{"formula": "NiP/diamond(110) contact", "xc": "r2SCAN", "interface energy [J/m²]": 3.22}
{"formula": "V3Ir/Si(001) contact", "xc": "r2SCAN", "interface energy [J/m²]": 1.11}
{"formula": "Pb/Cd2SeTe(110) contact", "xc": "r2SCAN", "interface energy [J/m²]": 0.30}
{"formula": "TaPd3/AlAs(001) contact", "xc": "r2SCAN", "interface energy [J/m²]": 0.43}
{"formula": "Cd/AlN(0001) contact", "xc": "r2SCAN", "interface energy [J/m²]": 1.78}
{"formula": "ErPt2/GaAs(110) contact", "xc": "r2SCAN", "interface energy [J/m²]": 0.44}
{"formula": "ScSi on InAs(001)", "xc": "r2SCAN", "interface energy [J/m²]": -0.77}
{"formula": "Hf5Si3/InAs(001) contact", "xc": "r2SCAN", "interface energy [J/m²]": 0.11}
{"formula": "ZrSi/Si(110) contact, with P segregated at the interface", "xc": "r2SCAN", "interface energy [J/m²]": 1.16}
{"formula": "Sb/O-terminated diamond(111) contact", "xc": "r2SCAN", "interface energy [J/m²]": -2.63}
{"formula": "Cr3Si/Ge(001) contact", "xc": "r2SCAN", "interface energy [J/m²]": 2.26}
{"formula": "Zr2Ga/SiGe(110) contact", "xc": "r2SCAN", "interface energy [J/m²]": -0.22}
{"formula": "Ir2P/ZnO(10-10) contact", "xc": "r2SCAN", "interface energy [J/m²]": 1.12}
{"formula": "Ni2Si/Si(111) contact, with Au segregated at the interface", "xc": "r2SCAN", "interface energy [J/m²]": 0.63}
{"formula": "HfSi2/6H-SiC(0001) contact", "xc": "r2SCAN", "interface energy [J/m²]": 1.69}
{"formula": "VSi2/Ge(111) contact", "xc": "r2SCAN", "interface energy [J/m²]": 1.82}